First-principles data

BEEF-vdW predicts that W3TiSi2 (C2/c, no. 15) (compare: mixture) has a DFT formation energy E_form (BEEF-vdW) of -0.331 eV atom⁻¹, a σ(ΔEf) over the BEEF-vdW ensemble of 0.149 eV atom⁻¹, a spread in the energy relative to the mixture of competing phases of 15 meV per atom and an ensemble fraction with E < E(competing-phase mixture) of 5 %.

BEEF-vdW predicts that VIr2O7 (Cc, no. 9) (compare: mixture) has a DFT formation energy E_form (BEEF-vdW) of -1.225 eV atom⁻¹, a σ(ΔEf) over the BEEF-vdW ensemble of 0.261 eV atom⁻¹, a spread in the energy relative to the mixture of competing phases of 29 meV per atom and an ensemble fraction with E < E(competing-phase mixture) of 5 %.

BEEF-vdW predicts that K3AlTa4Si2O17 (C2/m) (compare: mixture) has a DFT formation energy E_form (BEEF-vdW) of -2.683 eV atom⁻¹, a σ(ΔEf) over the BEEF-vdW ensemble of 0.279 eV atom⁻¹, a spread in the energy relative to the mixture of competing phases of 27 meV per atom and an ensemble fraction with E < E(competing-phase mixture) of 0.00 %.

BEEF-vdW gives Hf3Si5 (Cmcm) (compare: mixture) a DFT formation energy E_form (BEEF-vdW) of -0.593 eV atom⁻¹, a σ(ΔEf) over the BEEF-vdW ensemble of 0.194 eV atom⁻¹, a spread in the energy relative to the mixture of competing phases of 54 meV per atom and an ensemble fraction with E < E(competing-phase mixture) of 51 %.

BEEF-vdW predicts that NiB3 (Pm-3, no. 200) (compare: mixture) has a DFT formation energy E_form (BEEF-vdW) of -0.064 eV atom⁻¹, a σ(ΔEf) over the BEEF-vdW ensemble of 0.040 eV atom⁻¹, a spread in the energy relative to the mixture of competing phases of 8 meV per atom and an ensemble fraction with E < E(competing-phase mixture) of 0.00 %.

BEEF-vdW gives PbLa5Si2O (I4/mcm, no. 140) (compare: elements) a DFT formation energy E_form (BEEF-vdW) of -1.168 eV atom⁻¹ and a σ(ΔEf) over the BEEF-vdW ensemble of 0.101 eV atom⁻¹.

BEEF-vdW predicts that Ga3Be7Pt8Co2 (Pmmm, no. 47) (compare: mixture) has a DFT formation energy E_form (BEEF-vdW) of -0.570 eV atom⁻¹, a σ(ΔEf) over the BEEF-vdW ensemble of 0.110 eV atom⁻¹, a spread in the energy relative to the mixture of competing phases of 38 meV per atom and an ensemble fraction with E < E(competing-phase mixture) of 16 %.

BEEF-vdW predicts that Al3O4(OH) (Cc) (compare: mixture) has a DFT formation energy E_form (BEEF-vdW) of -2.643 eV atom⁻¹, a σ(ΔEf) over the BEEF-vdW ensemble of 0.328 eV atom⁻¹, a spread in the energy relative to the mixture of competing phases of 5 meV per atom and an ensemble fraction with E < E(competing-phase mixture) of 0.00 %.

BEEF-vdW predicts that Hg2Te (Cmcm, no. 63) (compare: mixture) (remark: relaxed again to a b axis 22% longer than its try's) has a DFT formation energy E_form (BEEF-vdW) of 0.099 eV atom⁻¹, a σ(ΔEf) over the BEEF-vdW ensemble of 0.127 eV atom⁻¹, a spread in the energy relative to the mixture of competing phases of 57 meV per atom and an ensemble fraction with E < E(competing-phase mixture) of 2 %.

BEEF-vdW predicts that B5C36N5 (P1, no. 1) (compare: mixture) has a DFT formation energy E_form (BEEF-vdW) of -0.218 eV atom⁻¹, a σ(ΔEf) over the BEEF-vdW ensemble of 0.039 eV atom⁻¹, a spread in the energy relative to the mixture of competing phases of 2 meV per atom and an ensemble fraction with E < E(competing-phase mixture) of 0.00 %.

BEEF-vdW gives Rh3F4 (P-3, no. 147) (compare: mixture) a DFT formation energy E_form (BEEF-vdW) of -1.108 eV atom⁻¹, a σ(ΔEf) over the BEEF-vdW ensemble of 0.226 eV atom⁻¹, a spread in the energy relative to the mixture of competing phases of 33 meV per atom and an ensemble fraction with E < E(competing-phase mixture) of 0.00 %.

BEEF-vdW predicts that ZrNbWN5 (Pnma) (compare: mixture) has a DFT formation energy E_form (BEEF-vdW) of -0.814 eV atom⁻¹, a σ(ΔEf) over the BEEF-vdW ensemble of 0.217 eV atom⁻¹, a spread in the energy relative to the mixture of competing phases of 28 meV per atom and an ensemble fraction with E < E(competing-phase mixture) of 41 %.